r2SCAN meta-GGA gives H at a vacancy trap on the V sublattice of divanadium nitride (P-31m) (H with 5 V and 2 N neighbors) a closest H-V contact of 1.93 Å, a closest H-N contact of 2.30 Å, a H distance to the closest unrelaxed V site (occupied sites only) of 1.93 Å and a distance from H to the nearest V vacancy of 2.0 Å.